Calculated properties

Crystal; Symmetry; System; Method; Remark; log10 of the oxygen solubility (atoms per host atom) at 100 °C; log10 of the oxygen solubility (atoms per host atom) at 400 °C; log10 of the oxygen solubility (atoms per host atom) at 800 °C
cubic CoSi2; Fm-3m; point defect O_i, in 1 bar H2O + 1 bar H2, provided no compound precipitates; r²SCAN+rVV10 on rescaled r²SCAN geometries; not checked against measurements; -16.8; -9.7; -6.2